First-principles data

Y6SnS5 (space group C2/m) / r²SCAN (remark: metallic, and in good metals electrons carry most of the heat) / K/μ 1.68 / speed of longitudinal sound waves 5.61 km/s / v_t 3.23 km/s / mean sound speed 3.59 km/s / Debye temp. 377 K / minimum lattice thermal conductivity 0.84 W/(m K)
Ba7In3O2 (space group Cmmm) / r²SCAN (remark: metallic, and in good metals electrons carry most of the heat) / K/μ 1.88 / speed of longitudinal sound waves 3.19 km/s / v_t 1.78 km/s / mean sound speed 1.98 km/s / Debye temp. 183 K / minimum lattice thermal conductivity 0.36 W/(m K)